Calculations on monoclinic Zn2La4KGeAsO5 (P21/m, no. 11) with r²SCAN yield a shear modulus G of 37 GPa and a Young's modulus E of 95 GPa.

With r2SCAN+rVV10, we obtain for α-V2Zn2O7 (C2/c, no. 15) a shear modulus G of 32 GPa and a Young's modulus E of 81 GPa.

Calculations on Na5In2Ga3O10 (C2/m) with r²SCAN yield a shear modulus G of 73 GPa and a Young's modulus E of 183 GPa.

With r2SCAN+U, we obtain for Tl2V2O7 (P21/c) a shear modulus G of 14 GPa and a Young's modulus E of 38 GPa.